First-principles data

Formula, Symmetry, System, Functional, Result
orthorhombic Co5Ge6HfNi, "Cmm2, #35", +2.25% uniaxial strain along [100], PBEsol, longest distance from Ge to its first shell of neighbours 2.648 Å; mean transverse strain -0.499 %
monoclinic CGeSiSn, "Cm, #8", +0.75% biaxial strain in the (100) plane, PBE, longest distance from Ge to its first shell of neighbours 2.705 Å; strain normal to the (100) plane -0.356 %